{"formula": "Nb3Mn2Ag", "sg": "P4/mmm", "xc": "optB86b-vdW", "DOS within ~0.4 eV of EF [states/eV per atom]": 0.785}
{"formula": "Ba2Ga3Si", "sg": "P6/mmm", "xc": "rSCAN", "DOS within ~0.4 eV of EF [states/eV per atom]": 0.434}
{"formula": "Rh4NiPtAl6", "sg": "I4/mmm", "xc": "HSE06", "DOS within ~0.4 eV of EF [states/eV per atom]": 0.305, "maximum phonon frequency at Γ (simulation cell) [cm-1]": 375.7}
{"formula": "Hf4Sn2Bi3Sb3", "sg": "Fmm2", "xc": "HSE03", "DOS within ~0.4 eV of EF [states/eV per atom]": 0.325, "mixing enthalpy with respect to P-4m2 Hf2SnSb3 and P-4m2 Hf2SnBi3 [meV per atom]": 28.43}
{"formula": "CaNi4S4O4", "sg": "C2/m", "xc": "HSE03", "DOS within ~0.4 eV of EF [states/eV per atom]": 0.106}
{"formula": "Sr3AgPd2Zn3Ga3", "sg": "Cm", "xc": "HSE06", "DOS within ~0.4 eV of EF [states/eV per atom]": 0.354}
{"formula": "Ba2Ni2Pt", "sg": "P-3m1", "xc": "rMS-RPBEl", "DOS within ~0.4 eV of EF [states/eV per atom]": 0.816, "mixing enthalpy with respect to P-3m1 Ba2Ni3 and P-3m1 Ba2Pt3 [meV per atom]": -81.16}
{"formula": "Nb3V2Ge", "sg": "Cmmm", "xc": "PBEsol", "DOS within ~0.4 eV of EF [states/eV per atom]": 1.023, "maximum phonon frequency at Γ (simulation cell) [cm-1]": 278.3, "mixing enthalpy with respect to Cmmm V5Ge and Cmmm Nb5Ge [meV per atom]": 55.10}
{"formula": "W8AlC3", "sg": "P422", "xc": "MS-PBEl", "DOS within ~0.4 eV of EF [states/eV per atom]": 0.498}
{"formula": "AlB2-type YB2", "xc": "WC", "DOS within ~0.4 eV of EF [states/eV per atom]": 0.348}
{"formula": "Mg2HgO3", "sg": "Pmmm", "xc": "TASK", "DOS within ~0.4 eV of EF [states/eV per atom]": 0.047}
{"formula": "InGaAs2", "sg": "P4/nmm", "xc": "r2SCAN", "remark": "doubtful", "DOS within ~0.4 eV of EF [states/eV per atom]": 0.341}
{"formula": "Co2PtNiAlSi", "sg": "I212121", "case": "(100) biaxial strain, ε = -0.5%", "xc": "AM05", "DOS within ~0.4 eV of EF [states/eV per atom]": 1.004}
{"formula": "TiCrRu2Ir4", "sg": "P4/mmm", "xc": "PBEsol", "DOS within ~0.4 eV of EF [states/eV per atom]": 0.828, "VRH shear modulus G [GPa]": 190.7, "polycrystalline Young's modulus (Hill) [GPa]": 479.6, "stiffness matrix element C11 [GPa]": 627.5, "stiffness matrix element C12 [GPa]": 112.7, "stiffness matrix element C13 [GPa]": 247.3}
{"formula": "Cu2SnSb", "sg": "P-6m2", "xc": "r2SCAN", "DOS within ~0.4 eV of EF [states/eV per atom]": 0.361, "maximum phonon frequency at Γ (simulation cell) [cm-1]": 218.4}
{"formula": "Mg4Mn4Si3Ge", "sg": "I4mm", "case": "uniaxially strained by +0.5% along [110]", "xc": "r2SCAN+rVV10", "remark": "not the ground state", "DOS within ~0.4 eV of EF [states/eV per atom]": 0.508, "spin polarization near the Fermi level [%]": -16.85, "largest local magnetic moment (spin contribution) [μB]": 2.631, "E_strain [meV per atom]": 0.210, "tension-positive uniaxial stress [GPa]": 0.647}
{"formula": "CaCuO2", "sg": "Cmmm", "xc": "PBEsol+SOC", "DOS within ~0.4 eV of EF [states/eV per atom]": 0.195}
{"formula": "TiNbZr4Zn6", "sg": "I4/mmm", "xc": "OFR2", "DOS within ~0.4 eV of EF [states/eV per atom]": 0.654}
{"formula": "LaAg2Au2", "sg": "Immm", "xc": "mBEEF", "DOS within ~0.4 eV of EF [states/eV per atom]": 0.412}
{"formula": "TaIrRhZn", "sg": "Imm2", "xc": "AM05", "DOS within ~0.4 eV of EF [states/eV per atom]": 0.306}
{"formula": "Au4In7Sn", "sg": "P-43m", "xc": "r2SCAN", "remark": "doubtful", "DOS within ~0.4 eV of EF [states/eV per atom]": 0.311}
{"formula": "YLuCo2", "sg": "Pm", "xc": "MS-B86bl", "DOS within ~0.4 eV of EF [states/eV per atom]": 1.082}
{"formula": "BaMg3La2", "sg": "P4/mmm", "xc": "PBEsol", "DOS within ~0.4 eV of EF [states/eV per atom]": 0.994}
{"formula": "Sn2PbC", "sg": "I-42d", "xc": "r2SCAN", "DOS within ~0.4 eV of EF [states/eV per atom]": 0.158, "maximum phonon frequency at Γ (simulation cell) [cm-1]": 489.4}
{"formula": "pyrite-type SiAs2", "sg": "Pa-3", "xc": "MGGAC", "DOS within ~0.4 eV of EF [states/eV per atom]": 0.095}
{"formula": "TaNiCoCu3", "sg": "R3m", "xc": "r2SCAN+rVV10", "DOS within ~0.4 eV of EF [states/eV per atom]": 0.697, "mixing enthalpy with respect to F-43m TaNiCu4 and F-43m TaNiCo4 [meV per atom]": 71.92}
{"formula": "Sc2ZrInO", "sg": "P4/mmm", "xc": "MS-PBEl", "DOS within ~0.4 eV of EF [states/eV per atom]": 0.718}
{"formula": "Ir2RhTe3S6", "sg": "C2/m", "xc": "PBEsol", "DOS within ~0.4 eV of EF [states/eV per atom]": 0.313, "VRH shear modulus G [GPa]": 11.32, "polycrystalline Young's modulus (Hill) [GPa]": 32.77, "maximum phonon frequency at Γ (simulation cell) [cm-1]": 383.9, "Hill-averaged Poisson ratio": 0.447, "isotropic aggregate VP [km/s]": 4.098}
{"formula": "Sc3ZnC", "sg": "Pm-3m", "xc": "MS0", "DOS within ~0.4 eV of EF [states/eV per atom]": 0.847}
{"formula": "Ta2VN3", "sg": "Ima2", "xc": "HSE06", "DOS within ~0.4 eV of EF [states/eV per atom]": 0.140}
{"formula": "La6Sb2BiAs3", "sg": "C2", "xc": "v2-sregTM", "DOS within ~0.4 eV of EF [states/eV per atom]": 0.168}
{"formula": "CaZrBi2", "sg": "C2/m", "xc": "PBEsol", "DOS within ~0.4 eV of EF [states/eV per atom]": 0.341}